DFT results

crystal & symmetry & method & result & experiment \\
\hline
orthorhombic AuGe & Pmma, #51 & DFT (r2SCAN) & density 10.94 g/cm³; energy above competing phases 43 meV/atom; cohesive energy 3.59 eV/atom; states at Fermi level 0.18 per eV per atom & - \\
orthorhombic Al$_2$CdTe$_4$ & Pmm2, #25 & r2SCAN+rVV10 & density 4.95 g/cm³; energy above competing phases 59 meV/atom; cohesive energy 3.19 eV/atom & Al2CdTe4 (defect chalcopyrite, I-4): density = 5.1 g/cm³ (structure assignment uncertain) \\
cubic La$_4$O & Pm-3m, #221 & r2SCAN+rVV10 & density 6.88 g/cm³; energy above competing phases 18 meV/atom; cohesive energy 5.19 eV/atom; states at Fermi level 1.07 per eV per atom & - \\
Ba3WO6 & P21/c & r2SCAN+U & density 7.04 g/cm³; energy above competing phases -27 meV/atom & - \\